{"compound": "Ti2Hf4SiGe3", "space_group": "Amm2, No. 38", "system": "+2.4% uniaxial strain along [100]", "method": "r²SCAN+D3(BJ)", "volume [A^3/atom]": 18}
{"compound": "Co4HfGe6", "space_group": "I-42m, No. 121", "system": "+0.5% uniaxial strain along [110]", "method": "DFT-r2SCAN", "volume [A^3/atom]": 15}
{"compound": "Ni4KO5F", "space_group": "Cmmm, No. 65", "method": "DFT-r2SCAN", "net magnetization [μ_B/atom]": 0.4}
{"compound": "Al7Cu6Ni", "space_group": "P2/m, No. 10", "method": "MACE-MPA-0 (machine-learned potential)", "remark": "doubtful: it relaxed to a cell whose proportions differ from the given one's by over 8%", "volume [A^3/atom]": 13}